First-principles data

compound, case, theory, remark, "integrated IR absorption intensity per cell, summed over both in-plane polarisations [km/mol]"
α-cristobalite SiO2(101) with 4.9 single silanols per nm², "band of the Si-O stretch of OH bonded to Si (mixed with the motion of the slab's own bonds; bend of OH bonded to Si; the higher in wavenumber of 2 such; 4 modes per cell) at the reacting site before the step Ga-O-H* + HfCl4 → Ga-O-HfCl3* + HCl (earlier: GaMe3 binds at O-H and loses Me as CH4, then H2O replaces the grafted group's Me with OH, releasing CH4 (twice)), 1.6 nm² cell", DFT (PBEsol), "not checked against measurements; another conformer than in r2SCAN+rVV10; rough, from few k-points", 360